Calculated properties

CsScCl3 (Pm-3m) was studied in DFT (PBEsol), where its ΔE_f equals -2.00 eV atom⁻¹.
Within DFT (PBEsol), a (110) film of AlAs (about 14 Å thick, with N for the outermost As) is found to have a work function Φ of 4.75 eV.
Within TPSS, a cadmium-for-aluminum substitution (Cd_Al) (site 3 of 4) in kyanite (Al2SiO5) (1/8 substitution) is found to have a total spin moment m_s of the cell of 1 μB and a largest single-site spin moment (m_max) of 0.211 μB.
Within DFT (PBEsol), the WC-type tungsten mononitride(11-20) surface (5.7 Å slab) (remark: doubtful) is found to have a density of states within about 0.2 eV of the Fermi energy of 0.334 states/eV per atom.